Sc2Hf4Pd16Si7 in #123 by DFT (LDA) => volume per atom 14.8 Å3/atom
Nb5Pd4Au6 in #86 by DFT-r2SCAN => volume per atom 16.8 Å3/atom
ZnMnTeO6 in #150 by r2SCAN+U => volume per atom 10.5 Å3/atom
ScIrAl2 in #225 by r2SCAN+rVV10 => volume per atom 15.2 Å3/atom
YZnF5 in C2/c by PBE0 => volume per atom 14.7 Å3/atom
ordered Ta0.5Nb0.5Si2 in #180 by r2SCAN+rVV10 => volume per atom 14.4 Å3/atom
Cs2Ba14Ti2O17 in #129 by r2SCAN+rVV10 => volume per atom 26.0 Å3/atom
LaWCoNiSi2 in #156 by DFT-PBEsol => volume per atom 16.0 Å3/atom
CsTlBaPt2Ir4B7N7Te12 in #143 by r2SCAN+rVV10 => volume per atom 22.9 Å3/atom
NiPt6Al in #225 by DFT-r2SCAN => volume per atom 14.6 Å3/atom
MoBeSi in Pnma by DFT-r2SCAN => volume per atom 12.1 Å3/atom
Cu16SnSi7O24 in #6 by B3LYP => volume per atom 13.8 Å3/atom
CdI2-type MgBr2 in P-3m1 by r2SCAN+rVV10 => volume per atom 26.4 Å3/atom
ordered W0.5Mo0.5 in #65 by DFT-r2SCAN => volume per atom 15.8 Å3/atom
NbCo4P2 in P42/mnm by DFT-r2SCAN => volume per atom 11.5 Å3/atom
In7Ga8Al16IrO48 in P2 by DFT-HSE06 => volume per atom 11.5 Å3/atom